DFT results

Compound  Space group  Method  Remark  Energy of mixing from KBiO2 and CsBiO2 in the C2/c structure [meV/atom]
monoclinic CsKBi2O4  C2  WC  doubtful: it includes the strain energy of another functional's geometry  22.07